Simulation summary

YCrTeO6 (P-31c)
functional: r2SCAN+U
B_0: 162 GPa

Al1 Ba2 O6 Ru1 (No. 166)
functional: r2SCAN
B_0: 137 GPa

B1 Co2 (No. 140)
functional: r2SCAN
B_0: 280 GPa

As1 Ir1 S1 (No. 29)
functional: r2SCAN
B_0: 182 GPa

MgNiGa4 (Cmcm)
functional: r2SCAN
B_0: 86 GPa

In1 La2 N3 (No. 15)
functional: r2SCAN
B_0: 95 GPa

Ca1 Ir1 O6 Si1 (No. 163)
functional: r2SCAN
B_0: 131 GPa

Cr1 Sc2 Si2 (No. 12)
functional: r2SCAN
B_0: 101 GPa